compound, symmetry, experiment, theory, remark, formation energy [eV/atom]
barium tungsten oxide (BaWO4), No. 11, "BaWO4 (tetragonal, I41/a): formation enthalpy = -1634 kJ/mol", DFT (r2SCAN), -, -2.80
AgPRb2S4, No. 2, -, hybrid DFT (HSE06), -, -0.85
Ag3La4Sn, No. 139, -, hybrid DFT (HSE06), doubtful: it includes the strain energy of another functional's geometry, -0.44
SnTe8TiZr2, No. 12, -, HSE06+D3(BJ), doubtful: it includes the strain energy of another functional's geometry, -0.67
Mn5ZnGa4, P4/mmm, -, DFT (r2SCAN), -, -0.19
CGa6Hf10, No. 162, -, PET-OMat-S (machine-learned potential), -, -0.54
C15b HfNi5, -, -, DFT (r2SCAN), -, -0.32
TaTi2Nb12, I4/m, -, SevenNet-0 (machine-learned potential), -, 0.00
Al8Cu2Ni2RuW3, No. 69, -, DFT (r2SCAN), -, -0.23
Pd2Sr2Zn3, No. 12, -, DFT (r2SCAN), -, -0.52
manganese distannide (MnSn2), No. 140, "formation enthalpy = -27.4 kJ/mol (tetragonal, 298 K)", DFT (r2SCAN), doubtful: it includes the strain energy of another functional's geometry, 0.08
Al3AuIr2Zr3, No. 189, -, PET-MAD-S 1.6 (machine-learned potential), -, -0.90